crystal & symmetry & case & functional & remark & result \\
\hline
Mo4Se7S & - & neutral Se vacancy (site 1 of 3) in a sheet, 36-atom supercell & PBEsol & doubtful & electron affinity 4.31 eV \\
Cd2SSe & R3m & (11-20) surface, 6.3 Å film & PBEsol & - & ionization energy 5.73 eV \\
ZnCdSe2 & P3m1 & substitutional Al impurity at the Zn site (site 1 of 2), 1 in every 8 substituted & PBE & doubtful & substitution energy 0.54 eV \\
InAl2P2As(11-20) slab & P3m1 & 8.0 Å thick layer & PBE & doubtful: it includes the strain energy of another functional's geometry & surface energy 0.67 J/m² \\